First-principles data

r²SCAN+rVV10//rev-vdW-DF2 predicts that the bond scission step c-[C(CC)CCH(O)CCHCH]* → c-[CCCH(O)CCHCH]* + C2* on Mo(111) (remark: not checked against measurements) has a reaction energy (each species adsorbed separately) of 0.01 eV.
r²SCAN+rVV10 predicts that the reaction HfCl4 → HfCl3* + Cl* at a full inhibitor layer of trichloro(propyl)silane (bound by Si(nPr)Cl3 → SiC3H7Cl* + 2 Cl*; 1.3 per nm²), less one molecule per cell, on bare Ru(0001) (1.57 nm² cell) (remark: not checked against measurements; the inhibitors move aside, over an unknown barrier) has a reaction energy (from the separated reactants to the adsorbed products) of -2.97 eV.